Calculated properties

We ran RPBE on Cu-for-Si substitution at the (110) twin boundary of MnP-structure NiSi (1.47 solute atoms per nm²) (remark: not checked against measurements) and found that its E_seg (best site, relative to the matching site in bulk NiSi, negative if bound) is -0.60 eV.